Computed values

| Formula | Space group | Theory | Result | expt. |
|---|---|---|---|---|
| tetragonal BaSSe2 | P-421m | r2SCAN+rVV10 shifted to the HSE06 gap | ordinary refractive index at 589 nm 2.90; refractive index along the c axis at 589 nm 2.62 | - |
| monoclinic Mn2Nb2O7 | C2/m | r2SCAN+U shifted to the HSE06 gap | a-axis refractive index at 589 nm 2.02; refractive index along c* at a wavelength of 589 nm 2.09; n (E ∥ b, λ = 589 nm) 2.12 | - |
| monoclinic strontium metaniobate | - | r2SCAN shifted to the HSE06 gap | n (E ∥ b, λ = 589 nm) 2.13; n at 589 nm along the indicatrix axis 16° from the crystallographic c axis 2.20; refractive index at 589 nm for light polarized at 16° to a 2.25 | - |
| triclinic Cl8H2PuRb | P-1 | r2SCAN+rVV10 shifted to the HSE06 gap | refractive index at 589 nm for light polarized at 48° to a 1.86; n at 589 nm along the indicatrix axis 33° from the crystallographic c axis 1.90; index of refraction at 589 nm along a principal axis tilted 49° from b 1.95 | - |
| rhombohedral BaO8Sr2V2 | R-3m | r2SCAN shifted to the HSE06 gap | ordinary refractive index at 589 nm 1.99; refractive index along the c axis at 589 nm 2.02 | - |
| CuCdAlS3 | Cm | r2SCAN shifted to the HSE06 gap | n (E ∥ b, λ = 589 nm) 2.51; a-axis refractive index at 589 nm 2.53; refractive index along c* at a wavelength of 589 nm 2.57 | - |
| monoclinic Li3Te4U | P2/c | r2SCAN+rVV10 shifted to the HSE06 gap | n at 589 nm along the indicatrix axis 30° from the crystallographic c axis 2.68; n (E ∥ b, λ = 589 nm) 2.64; refractive index at 589 nm for light polarized at 10° to a 2.89 | - |
| triclinic C10H20N4O4S | P-1 | r2SCAN+rVV10 shifted to the HSE06 gap | refractive index at 589 nm for light polarized at 31° to a 1.56; n at 589 nm along the indicatrix axis 20° from the crystallographic c axis 1.74; index of refraction at 589 nm along a principal axis tilted 40° from b 1.82 | - |
| Cd2RuF8 | C2/m | r2SCAN shifted to the HSE06 gap | refractive index along the c axis at 589 nm 1.63; n (E ∥ b, λ = 589 nm) 1.67; a-axis refractive index at 589 nm 1.68 | - |
| monoclinic F3Sn | C2/c | r2SCAN shifted to the HSE06 gap | n (E ∥ b, λ = 589 nm) 1.63; n at 589 nm along the indicatrix axis 6° from the crystallographic c axis 1.65; principal refractive index at 589 nm (axis close to the bc-plane normal) 1.66 | - |
| triclinic C10H12N2O2S | P-1 | r2SCAN+rVV10 shifted to the HSE06 gap | n at 589 nm along the indicatrix axis 37° from the crystallographic c axis 1.69; refractive index at 589 nm for light polarized at 50° to a 1.77; refractive index at 589 nm in another direction 50° from the a axis 1.87 | - |
| rhombohedral Cl8Li3MnTl3 | R-3m | r2SCAN+U+rVV10 shifted to the HSE06 gap | ordinary refractive index at 589 nm 1.96; refractive index along the c axis at 589 nm 2.05 | - |
| anti-Ruddlesden-Popper Sr4Sb2O | I4/mmm | r2SCAN+rVV10 shifted to the HSE06 gap | ordinary refractive index at 589 nm 3.18; refractive index along the c axis at 589 nm 3.07 | - |
| monoclinic Am3NaO14Sb2Ti2 | C2/m | r2SCAN shifted to the HSE06 gap | refractive index at 589 nm for light polarized at 16° to a 2.18; n (E ∥ b, λ = 589 nm) 2.45; n at 589 nm along the indicatrix axis 51° from the crystallographic c axis 2.50 | - |
| orthorhombic yttrium oxyfluoride (YOF) | Pbca | r2SCAN shifted to the HSE06 gap | a-axis refractive index at 589 nm 1.79; n (E ∥ b, λ = 589 nm) 1.78; refractive index along the c axis at 589 nm 1.80 | YOF (orthorhombic): refractive index = 1.76 (at 589 nm) |
| trigonal CrO6RbTe | P312 | r2SCAN shifted to the HSE06 gap | ordinary refractive index at 589 nm 2.16; refractive index along the c axis at 589 nm 1.96 | - |
| Ba2In2Si3O10S | Pca21 | r2SCAN shifted to the HSE06 gap | a-axis refractive index at 589 nm 1.84; n (E ∥ b, λ = 589 nm) 1.86; refractive index along the c axis at 589 nm 1.82 | - |
| trigonal Cl6CsInNp | P312 | r2SCAN+rVV10 shifted to the HSE06 gap | ordinary refractive index at 589 nm 1.93; refractive index along the c axis at 589 nm 1.75 | - |
| rhombohedral Br6CeNa2Rb | R3 | r2SCAN+U shifted to the HSE06 gap | ordinary refractive index at 589 nm 1.63; refractive index along the c axis at 589 nm 1.62 | - |
| Rb5AuCl4 | I4/mmm | r2SCAN+rVV10 shifted to the HSE06 gap | ordinary refractive index at 589 nm 1.77; refractive index along the c axis at 589 nm 1.73 | - |
| rhombohedral lanthanum indate (LaInO3) | R-3c | r2SCAN shifted to the HSE06 gap | ordinary refractive index at 589 nm 2.12; refractive index along the c axis at 589 nm 2.02 | - |
| monoclinic BaF5V | C2/c | r2SCAN+U shifted to the HSE06 gap | refractive index along the c axis at 589 nm 1.44; n (E ∥ b, λ = 589 nm) 1.47; refractive index at 589 nm normal to the bc plane 1.50 | - |
| monoclinic C6H6BrClKNO3S | P21/c | r2SCAN+rVV10 shifted to the HSE06 gap | n (λ = 589 nm, E nearly ⊥ ab) 1.75; n (E ∥ b, λ = 589 nm) 1.77; refractive index at 589 nm for light polarized at 3° to a 1.89 | - |
| triclinic C10H8ClMnN3O2 | P-1 | r2SCAN+rVV10 shifted to the HSE06 gap | index of refraction at 589 nm along a principal axis tilted 41° from b 1.57; n at 589 nm along the indicatrix axis 33° from the crystallographic c axis 1.81; refractive index at 589 nm for light polarized at 48° to a 1.96 | - |